Formula  Case  Method  Remark  net spin moment, q = 0 [μB]  Closest-neighbor bond length of the Si atom, to another Si, charge state 0 [Å]  IAO charge of the Si atom, charge state 0 [e]
Si on C's site near the interface of nitrided SiO2 on the polar faces of 4H-SiC  5.8 Å into the 4H-SiC from interface 2, the C face, (000-1), of 4H-SiC against nitrided SiO2, at a site bonded to 4 Si  HSE06  one site in one model  0.00  2.144  -0.25